Crystal	Space group	Theory	Electron band mass [m0]
Co2K6O7	P21/c, #14	r2SCAN+U	41.00
GaNa2KO3	Pnma, #62	r2SCAN meta-GGA	0.40
C11H11ClN2O2S	P-1, #2	r2SCAN+rVV10	8.20
Ni2In-type Rb2S	P63/mmc, #194	r2SCAN+rVV10	0.31
HfGaBiO5	C2/c, #15	r2SCAN meta-GGA	1.10
AgBrCl6	P-1	r2SCAN+rVV10	0.47
Bi2Mg2Ba	I4/mmm, #139	r2SCAN+rVV10	0.35
C12H18Cl4N2OZn	P-1, #2	r2SCAN+rVV10	10.00
Mg2K3Br7	Cmmm, #65	r2SCAN+rVV10	0.40
SiAs	R-3m, #166	r2SCAN+rVV10	0.31
C18H18N4O6	P1, #1	r2SCAN+rVV10	7.60
MoSeS	P-6m2, #187	r2SCAN+rVV10	0.64
KGe2Cl5	I4/mcm, #140	r2SCAN+rVV10	0.47
InLa5Te8	I-4, #82	r2SCAN+rVV10	0.73
CoTl3Rb3F8	R-3m, #166	r2SCAN+U	2.10
TaU3Na3N8	R-3m, #166	r2SCAN meta-GGA	20.00
CuMg2(AsO4)2	P-1	r2SCAN meta-GGA	20.00
HfY2O5	P21/c, #14	r2SCAN meta-GGA	2.20
C16H14O6	Pba2, #32	r2SCAN+rVV10	6.80
C11H21N2O5P	P21	r2SCAN+rVV10	7.80
Rh3Fr2Se4	Fmmm, #69	r2SCAN+rVV10	4.00
DySm2Na3Se6	C2/m, #12	r2SCAN+rVV10	0.49
NaLiAg2Cl4	Pmn21	r2SCAN+rVV10	0.33
TiZr3Ba4O12	P4/mmm, #123	r2SCAN meta-GGA	0.82